## interstitial C at the Si-terminated CoSi2(111)/Ru(0001) coincidence interface, one solute atom per 0.86 nm², matched at 7:13 surface cells, rotated by 5.2°, Ru strained by 2% and 2%
RPBE results
remark: the same calculation in r2SCAN missed its lab check; an idealized interface, with no sites tried inside the Ru; it's nearly two separate defects in one place; the conductor would break within itself first
Δ(2γ_int) per solute atom in the Rice-Wang model, solute on the CoSi2 fracture surface (negative = embrittling): 1.00 eV

## rhombohedral BaTiO3 (R3m), Mg on Ti's site
DD-RSH-CAM results
remark: a further charge may be stable
maximum stable charge state: 1 e
lowest charge state that is stable: -2 e

## AlH(CH3) adsorbate on the Al termination of Al3Ta(110) with an existing N(CH3)2 adlayer (3.6 N(CH3)2 nm⁻²), 1.4 nm² cell
rev-vdW-DF2 results
remark: an adsorbed state may be short-lived
total net Bader charge summed over the adsorbate atoms: 0.02 e
change in work function due to adsorption: 0.09 eV
highest adsorbate normal-mode frequency (harmonic approximation): 2987 1/cm

## reaction Ir(Me-amd)(CO)2* + O* → Ir(CH3NC(CH3)NCH2)(CO)2* + OH* on Ir(111) precovered with 7.4 O per nm², 1.61 nm² cell, Me-amd: N,N'-dimethylacetamidinate
harmonic transition-state theory on rev-vdW-DF2 results
remark: this method missed its lab check on clean surfaces' barriers; may be too fast, as any rise to the separated fragments isn't counted
log10 of the forward rate constant in s⁻¹ at 200 °C, per site at unit coverages: 6.2
log10 of the forward rate constant in s⁻¹ at 300 °C, per site at unit coverages: 7.7
log10 of the forward rate constant in s⁻¹ at 400 °C, per site at unit coverages: 8.8

## Pca2_1 ZrO2:(Al,Si) with 6.25% Al and 3.12% Si on the cation sublattice and 1.56% charge-compensating V_O on the O sublattice, stress-free, one quasi-random Zr29Al2SiO63 cell, lowest unconstrained path found for polarization reversal in 32 formula units
r²SCAN+rVV10 results
remark: the polar phase is strongly distorted
saddle-point volume per cation site: 33.15 Å³
computed bandgap energy (at the transition state): 4.2 eV

## clean (100) surface of copper, Cl atom (in Cl5Si2; bonded to Si; Cl-Si 2.09 Å; one of 2 alike) of reacted Si2Cl6 (split into Cl5Si2 (on Cu) and Cl (on Cu)), coverage 0.99 per nm²
r²SCAN+rVV10 results
remark: other products may be lower
vertical distance above the highest heavy atom of the adsorbate-free surface: 3.3 Å

## α-cristobalite SiO2(101) with 4.9 F atoms per nm², ligand transfer F* + HCOOH → HCOO* + HF, which hands HCOO to a top Si atom (originally bonded to 3 O and 1 F), 1.63 nm² cell
RPBE//r²SCAN+rVV10 results
remark: not checked against measurements
E_ads of the reactant prior to reaction (more negative = stronger binding): 0.05 eV
energy of the separated products relative to the separated reactants: 0.70 eV
energy of the adsorbed product state with respect to the separated reactants: 0.61 eV
desorption energy of the product molecule: 0.10 eV

## aqueous cleavage of the Zn-O bond of Zn(OH)(H2O)2-OZn(OH)(H2O)2 (a cluster model of an oxide of In, Ga, Zn or Sn, such as IGZO or ITO) by acid hydrolysis with H3O⁺, 3 further explicit waters, etchant at 1 mol/L, hydrolysis
r²SCAN-D4/SMD//B3LYP-D4 results
remark: this method missed its lab check; includes the metal's uptake of water; the metal may hold too few waters; forms with a further bridge, which can be much lower, were left out
ΔG of the reactant complex vs. separated reactants (25 °C): -57.9 kJ mol⁻¹
Gibbs energy of the activated complex for zinc–oxygen bond rupture minus that of the isolated reactants at 25 °C: -24.9 kJ mol⁻¹